LiBaP (lithium barium phosphide) (space group P6<sub>3</sub>/mmc, hexagonal) / hybrid DFT (HSE06) / magnetic moment per atom: 0.00 Bohr magnetons per atom
Fe8Co (space group I4/mmm), (100) surface / DFT (r2SCAN) / surface energy γ: 2.46 J m-2
ordered scheelite-type bismuth iron molybdate / r2SCAN+U / formation energy from the elements: -1.74 eV atom⁻¹
Zr<sub>6</sub>Nb<sub>2</sub>O<sub>17</sub> (zirconium niobium oxide) (space group C2, monoclinic) / r2SCANh / calculated smallest direct band-gap energy E<sub>g</sub>,dir: 4.37 eV / calculated fundamental gap including spin–orbit effects: 4.27 eV / density: 6.23 g/cm³ / E<sub>hull</sub> (compound itself excluded from the hull): 20 meV atom⁻¹
Suzuki phase CdNa<sub>6</sub>Cl<sub>8</sub> / DFT (r2SCAN) / density: 2.51 g/cm³ / E<sub>hull</sub> (compound itself excluded from the hull): -6 meV atom⁻¹ / cohesive energy per atom: 3.15 eV atom⁻¹
beta-NaFeO2-type magnesium silicon nitride / hybrid DFT (HSE06) / atomic volume: 10.6 Å^3/atom
ZrSnO<sub>4</sub> (zirconium tin oxide) (space group Cmmm, orthorhombic) / an optimally tuned hybrid with spin-orbit coupling / calculated E<sub>gap</sub>: 4.56 eV
CaLaGe<sub>3</sub> (calcium lanthanum germanide) (space group Fmmm, orthorhombic) / DFT (r2SCAN) / lowest Γ-point optical vibrational wavenumber: 65 cm⁻¹ / highest Γ-point phonon frequency without LO–TO splitting: 240 cm⁻¹
ScCrOTe2 (space group P-1) / DFT (r2SCAN) (remark: the magnetic order is undecided) / maximum on-site magnetic moment: 2.65 μ_B / net magnetization: 0.32 T / energy of the lowest non-ferromagnetic order relative to the ferromagnetic state: 3 meV per magnetic atom
Li<sub>2</sub>Si<sub>3</sub>O<sub>7</sub> (lithium trisilicate) (space group Pbcm, orthorhombic) / hybrid DFT (HSE06) / calculated E<sub>gap</sub>: 7.19 eV
Chevrel-phase Mo<sub>6</sub>SmS<sub>8</sub>, (01-12) surface plane / DFT (r2SCAN) / surface energy γ: 0.73 J m-2
Rb<sub>3</sub>BS<sub>3</sub> (space group P2<sub>1</sub>/c, monoclinic) / DFT (r2SCAN) / magnetic moment per atom: 0.00 Bohr magnetons per atom
Nb<sub>9</sub>O<sub>25</sub>As (space group I-4, tetragonal) / DD-r2SCANH with spin-orbit coupling / calculated E<sub>gap</sub>: 4.35 eV
BeMgGe<sub>2</sub>As<sub>4</sub> (space group I-4, tetragonal), temperature: 300 / hybrid DFT (HSE06) / κ<sub>L</sub>,c (300 K, BTE, HSE06): 24.95 W/(m K)
TaNb<sub>2</sub>B<sub>2</sub> (tantalum niobium boride) (space group P4/mbm, tetragonal) / DFT (r2SCAN) / density: 10.18 g/cm³ / E<sub>hull</sub> (compound itself excluded from the hull): -4 meV atom⁻¹ / cohesive energy per atom: 7.37 eV atom⁻¹ / density of states at the Fermi energy: 0.26 per eV per atom
intermetallic PuPd<sub>8</sub> (space group I4/mmm, tetragonal) / DFT (r2SCAN) / atomic volume: 16.0 Å^3/atom